[GGA-PBE] Mo2Se3Te (P3m1) (remark: doubtful: it includes the strain energy of another functional's geometry): E_form = -0.50 eV/atom
[vdW-DF-C09] wurtzite InSb (P63mc), started as Cmc21: E_form = -0.03 eV/atom; vs measured: InSb (F-43m): formation enthalpy -30.5 kJ/mol (298.15 K)
[GGA-PBEsol] monoclinic magnesium zinc oxide Mg₄Zn₃O₇ (C2/m), 52% unlike-species pairs, C2/m ordering: E_form = -2.21 eV/atom
[PBE+U] orthorhombic TiGd₂O₂S₃ (Pbam): E_form = -2.70 eV/atom